{"compound": "AlAs2Ga2P", "space_group": "I-4m2", "system": "(100) biaxial strain, ε∥ = -3.6%, ε⊥ = 0", "method": "GGA-PBEsol", "hole conductivity effective mass (directional harmonic mean) [m₀]": 0.207, "elastic strain energy [meV per atom]": 35.99, "average of the two in-plane principal stresses (tension taken as positive) [GPa]": -7.738}
{"compound": "Cd4PbSe5", "space_group": "C2/m", "method": "r²SCAN", "hole conductivity effective mass (directional harmonic mean) [m₀]": 0.409}
{"compound": "HfS2", "space_group": "Fd-3m", "system": "+1% biaxial strain in the (111) plane", "method": "GGA-PBE", "hole conductivity effective mass (directional harmonic mean) [m₀]": 0.494, "elastic strain energy [meV per atom]": 1.338, "average of the two in-plane principal stresses (tension taken as positive) [GPa]": 1.006}
{"compound": "Ba3O9SnTi2", "space_group": "Pmm2", "method": "GGA-PBEsol", "remark": "doubtful", "hole conductivity effective mass (directional harmonic mean) [m₀]": 1.167}
{"compound": "Sc2ReO5", "space_group": "P4/n", "system": "on the lattice of Y2ReO5", "method": "r2SCAN+D3(BJ)", "hole conductivity effective mass (directional harmonic mean) [m₀]": 2.242}
{"compound": "Sr3ZrHfTiO9", "space_group": "Amm2", "system": "-0.75% biaxial strain in the (100) plane", "method": "DFT-LDA", "hole conductivity effective mass (directional harmonic mean) [m₀]": 1.331, "elastic strain energy [meV per atom]": 1.966, "average of the two in-plane principal stresses (tension taken as positive) [GPa]": -3.004}
{"compound": "Mo3Te8W", "space_group": "P-6m2", "system": "+3% [1-100] uniaxial strain", "method": "r2SCAN+rVV10", "hole conductivity effective mass (directional harmonic mean) [m₀]": 1.288}
{"compound": "F6InNa3", "space_group": "Fm-3m", "method": "AM05", "remark": "doubtful", "hole conductivity effective mass (directional harmonic mean) [m₀]": 2.741}
{"compound": "GeP", "system": "sheet, +0.5% biaxial strain in its plane", "method": "GLLB-SC", "hole conductivity effective mass (directional harmonic mean) [m₀]": 0.936}
{"compound": "MgO2Sn", "space_group": "P2_1/m", "system": "under biaxial strain of -1.5% in the (001) plane", "method": "PBE+D3(BJ)", "remark": "doubtful", "hole conductivity effective mass (directional harmonic mean) [m₀]": 1.317}
{"compound": "CdTe2Zn", "space_group": "P3m1", "system": "(0001) biaxial strain, ε∥ = +1.5%, ε⊥ = 0", "method": "GGA-PBE", "hole conductivity effective mass (directional harmonic mean) [m₀]": 0.156, "elastic strain energy [meV per atom]": 3.403, "average of the two in-plane principal stresses (tension taken as positive) [GPa]": 1.223}
{"compound": "Li7O6Ta", "space_group": "R3", "method": "LAK", "hole conductivity effective mass (directional harmonic mean) [m₀]": 1.201}
{"compound": "AlInN4Sc2", "space_group": "P4/mmm", "method": "GGA-PBE", "hole conductivity effective mass (directional harmonic mean) [m₀]": 0.301}
{"compound": "S3SeSn2", "space_group": "Pm", "method": "DFT-LDA", "remark": "doubtful", "hole conductivity effective mass (directional harmonic mean) [m₀]": 0.695}
{"compound": "NbO8Sc2Ta", "space_group": "P2", "method": "GGA-PBE", "remark": "doubtful", "hole conductivity effective mass (directional harmonic mean) [m₀]": 2.665}
{"compound": "O8SiSn3", "space_group": "P2/m", "system": "pressure: 10 GPa", "method": "GGA-PBEsol", "hole conductivity effective mass (directional harmonic mean) [m₀]": 1.597}
{"compound": "MoS5SeW2", "space_group": "Cm", "method": "GFN1-xTB (tight binding)", "hole conductivity effective mass (directional harmonic mean) [m₀]": 1.072}
{"compound": "BaHf2O6Pb", "space_group": "Pmm2", "system": "+1.6% [001] uniaxial strain", "method": "GGA-PBEsol", "remark": "doubtful", "hole conductivity effective mass (directional harmonic mean) [m₀]": 1.523}
{"compound": "Al2GaInN8Sc4", "space_group": "P2/m", "system": "-1% [010] uniaxial strain", "method": "GGA-PBEsol", "hole conductivity effective mass (directional harmonic mean) [m₀]": 0.273, "elastic strain energy [meV per atom]": 1.297, "stress along the uniaxial loading direction (positive for tension) [GPa]": -4.019}
{"compound": "CdO8W2Zn", "space_group": "P2", "method": "GGA-PBEsol", "remark": "doubtful", "hole conductivity effective mass (directional harmonic mean) [m₀]": 1.050}
{"compound": "Ge2Sc2Te5", "space_group": "P-3m1", "method": "rev-vdW-DF2", "hole conductivity effective mass (directional harmonic mean) [m₀]": 1.108}
{"compound": "Al2BGaN4", "space_group": "Aem2", "method": "GGA-PBE", "remark": "doubtful", "hole conductivity effective mass (directional harmonic mean) [m₀]": 0.689}
{"compound": "Cl5Li2Na3", "space_group": "C2/m", "method": "WC", "remark": "doubtful", "hole conductivity effective mass (directional harmonic mean) [m₀]": 1.404}
{"compound": "Cs2PbSnBr6", "space_group": "Fm-3m", "system": "+1.6% uniaxial strain along [001]", "method": "revTPSS", "hole conductivity effective mass (directional harmonic mean) [m₀]": 0.118}